Computed values

Task: estimate the r2SCAN result for intermetallic IrPd2Al8 (No. 12).
Answer: C44 68.5 GPa, C55 63.1 GPa, C66 39.2 GPa, C15 3.2 GPa, C25 9.4 GPa and C35 1.0 GPa